Calculated properties

We ran r2SCAN+rVV10 with HSE06 band edges on Ru replacing Bi in monoclinic BiSbTe₃ (space group P2/m) (chemically ordered alloy) (remark: this method missed its lab check) and found that its highest stable charge state is 0.00 e and its lowest thermodynamically stable charge state is -1 e.

When CCHCCH(O)CH₂CH₂CC(a) → CCCH₂CH₂CH(C)O(a) + CHC(a) on the iridium (100) surface is calculated with harmonic transition-state theory on r2SCAN+rVV10//rev-vdW-DF2 (remark: the same calculation in rev-vdW-DF2 missed its lab check on barriers), the log₁₀ of the forward rate constant k_f (s⁻¹) at 200 °C is -1.2, the log₁₀ of the forward rate constant k_f (s⁻¹) at 300 °C is 1.3, the log₁₀ of the forward rate constant k_f (s⁻¹) at 400 °C is 3.2 and the log10 of the reverse reaction rate per site in s⁻¹ at unit coverages and 300 °C is 0.1.

When the etch step (*O)SiF3 + HF(g) → *OH + SiF4(g) (HF breaking the last Si-O back bond; once the site has reacted with 2 HF) on amorphous SiO₂ surface with an OH density of 4.1 nm⁻² (site with one Si atom initially bonded to three F (1.56, 1.57, 1.57 Å) and one O (1.60 Å), 1.45 nm² surface cell) is calculated with transition-state theory on ωB97M-V//r2SCAN+rVV10 (remark: r2SCAN+rVV10 missed its lab check on barriers; a lower path may exist; one patch of a glass that a learned potential made; one site of one small amorphous model; the surface is metastable, as it has a lower form), the common logarithm of the elementary-step rate constant in s⁻¹ at 25 °C, referenced to the adsorbed state is -10.4, the common logarithm of the elementary-step rate constant in s⁻¹ at 250 °C, referenced to the adsorbed state is -0.7 and the common logarithm of the elementary-step rate constant in s⁻¹ at 600 °C, referenced to the adsorbed state is 4.4.

We ran LAK ΔSCF on r2SCAN geometries on an O atom (bonded to 1 Al at 1.81 Å and 2 Hf at 1.96 to 2.12 Å; bonded to the added Al; 2.0 Å into the monoclinic HfO2(001) from the electrode's outer plane) at Al on Ta's site (0.3 Å outside the electrode's outer plane) in a stack of m-phase HfO₂(001) contacted on both sides by TaN(001) (remark: atoms' shifts narrowly missed their lab check; one small model of the interface; the stack has a lower, rebuilt form; includes a wider rearrangement of the stack; the oxide's binding energies are probably too high) and found that its O 1s CEBE (zero at E_F, scale calibrated to one measured line) is 532.19 eV.

When an Ar interstitial defect in cubic Ni₃Si (space group Pm-3m) (competing low-energy geometry, Ar_Si plus the kicked-out Si in an off-lattice position, Ar coordination: 10 Ni + 2 Si, d(Ar–nearest ideal Si site) = 0.53 Å) is calculated with r2SCAN+rVV10 on rescaled r2SCAN geometries (remark: not checked against measurements; the lowest interstitial has a host atom off its site, which may take a high barrier to reach; the small cell strains the interstitial, raising its energy), the energy relative to r2SCAN's most stable site (Ar next to 11 Ni and 1 Si, one Si atom moved onto a site of Ni, host Ni displaced off the lattice sites), without zero-point energy is 0.07 eV.

We ran r2SCAN with a full core hole on a random O atom in amorphous In-Ga-Zn-O (In:Ga:Zn = 3:1:2) (defects: none) (remark: such values missed their lab check; a learned potential made the glass) and found that its photon energy at which the O K-edge absorption cross-section rises to 0.25 Mb (mean of 56 sites, 1 eV broadening, calibrated on the experimental ZnO peak) is 531.81 eV, its lowest O K-edge XAS onset energy among 56 sites (at a cross section of 0.25 Mb, broadened by 1 eV, aligned to the experimental ZnO peak) is 530.92 eV, its upper end of the range of oxygen K-edge onsets across 56 sites (defined at 0.25 Mb, 1 eV spectral broadening, energy axis calibrated with the measured ZnO peak) is 532.91 eV, its 1σ(E_onset) for O K-edge absorption over 56 sites is 0.45 eV, its ⟨E_onset⟩ of O K-edge XAS over the 3 sites bound to 2 In and 1 Ga (σ = 0.25 Mb, 1 eV smearing, energy scale set by the measured ZnO peak) is 531.73 eV and its arithmetic mean of the oxygen K-edge onsets of the 4 sites with bonds to 2 indium, 1 gallium and 1 zinc atoms (defined at 0.25 Mb, 1 eV spectral broadening, energy axis calibrated with the measured ZnO peak) is 532.10 eV.

We ran r2SCAN+rVV10 on RuCp2 adsorbed on GaN(0001), with three Cl for every four top Ga atoms (adsorbed as the whole molecule, 0.95 per square nanometre) (remark: the gap nearly closes, so it's sensitive to the cell and method; the slab has an unscreened polarization field) and found that its shortest nonbonded H···Cl distance between adsorbate H and surface Cl is 2.84 Å.

We ran harmonic transition-state theory on optB88-vdW//rev-vdW-DF2 on the reaction Al(CH3CH(CH2)CH3)2(CH3)* → Al(CH3CH(CH2)CH3)(CH3)* + CH3CH(CH2)CH3* on Al-terminated D023-ZrAl3(110) (remark: the same calculation in rev-vdW-DF2 missed its lab check on barriers; no saddle, as the path falls straight to the products) and found that its log₁₀ of the forward rate constant k_f (s⁻¹) at 200 °C is 12.1, its log₁₀ of the forward rate constant k_f (s⁻¹) at 300 °C is 12.3, its log₁₀ of the forward rate constant k_f (s⁻¹) at 400 °C is 12.4, its log10 of the reverse reaction rate per site in s⁻¹ at unit coverages and 300 °C is 10.1 and its log10 of the reaction probability per incident gas molecule at 300 °C is 0.0.

We ran HSE06 on a C vacancy near the nitrided SiO₂/4H-SiC interfaces on both polar faces (3.2 Å into the 4H-SiC from interface 2, the C face, (000-1), of 4H-SiC against nitrided SiO2, at a site bonded to 4 Si) (remark: one site in one model; includes a wider rearrangement of the stack; the carrier is trapped on other atoms nearby; involves a charge that breaks a bond of the interface's own; this method missed its lab check) and found that its spacing of the (q/q−1) and (q+1/q) charge transition levels, U_eff = ε(q/q−1) − ε(q+1/q), at q = 0 is 1.22 eV and its spacing of the (q/q−1) and (q+1/q) charge transition levels, U_eff = ε(q/q−1) − ε(q+1/q), at q = -1 is 0.63 eV.

When an O atom (bonded to 2 Ga and 1 Zn; 3.56 Å from the defect) at interstitial H (charge -1; as a hydroxyl; nearest metals Ga at 2.4 Å, Zn at 2.4 Å, Zn at 2.5 Å, Ga at 3.0 Å and Ga at 3.4 Å) in amorphous Ga-Zn oxide (Ga:Zn = 2:1) is calculated with r2SCAN (remark: not checked against measurements; a learned potential made the glass; metals trap two of the electrons; includes a lasting rearrangement of the glass; without the cell's charged background, about 0.2 eV higher per unit of positive charge; with the core hole its sign may differ), the initial-state O 1s binding energy relative to the average for oxygen in the defect-free film is 0.51 eV and the change in the atom's initial-state O 1s binding energy on introducing the defect is 0.62 eV.

When tris(dimethylamido)(cyclopentadienyl)hafnium on pristine molybdenum (110) (adsorbed as the whole molecule, 0.89 per square nanometre) is calculated with r2SCAN+rVV10 (remark: partly dissociated, with a bond stretched by over 18%), the shortest interfacial Hf-Mo bond, adsorbate Hf to substrate Mo is 3.03 Å, the shortest interfacial C-Mo bond, adsorbate C to substrate Mo is 2.15 Å, the largest Hf-C bond length change upon adsorption is 2.712 Å, the largest Hf-N bond length change upon adsorption is 0.193 Å and the largest C-C bond length change upon adsorption is 0.096 Å.

When the reaction Ta((CH3)3CN)(N(CH3)2)3(NH)* → Ta((CH3)3CN)(N(CH3)2)2(NH)* + N(CH3)2* on N-terminated ε-TaN(10-11) is calculated with harmonic transition-state theory on rev-vdW-DF2 (remark: this method missed its lab check on barriers), the log₁₀ of the forward rate constant k_f (s⁻¹) at 200 °C is 4.9, the log₁₀ of the forward rate constant k_f (s⁻¹) at 300 °C is 6.3, the log₁₀ of the forward rate constant k_f (s⁻¹) at 400 °C is 7.2 and the log10 of the reverse reaction rate per site in s⁻¹ at unit coverages and 300 °C is -7.8.